Compound	Space group	System	Method	Remark	a$_{iso}$(⁷³Ge) [MHz]	Anisotropic ⁷³Ge hyperfine coupling constant b (A∥ = a + 2b) [MHz]
Ge	-	$\mathrm{Va_{Ge}}$–$\mathrm{H_{i}}$ center, at the measured lattice, charge 0, spin 1/2, about Cs symmetry, nucleus: Ge with 3 Ge at 2.46 to 2.55 Å and 1 H at 2.72 Å, 3.57 Å from the atom with the most spin, mean of 2 alike	PBEsol on HSE06 geometries	probably depends on the cell's size; sensitive to the k-mesh; the isotropic part lacks core polarization	-24.4	-1.66
alpha-quartz GeO2	P3121	F on O's site next to Hf on Ge's site, charge 0, spin 1/2, about C1 symmetry, nucleus: Ge with 3 O at 1.75 to 1.77 Å, with the most spin	r2SCAN on HSE06 geometries	this charge is never the stable one; the isotropic part lacks core polarization	-532	-18.1
zinc-blende Si$_{0.5}$Ge$_{0.5}$	-	$\mathrm{Pt_{Si}}$, an ordered alloy, charge +1, spin 1/2, about C3v symmetry, nucleus: Ge with 3 Si at 2.39 to 2.40 Å and 1 Pt at 2.42 Å, 2.42 Å from the atom with the most spin	r2SCAN on HSE06 geometries	sensitive to the k-mesh; the isotropic part lacks core polarization	-36.4	-10.7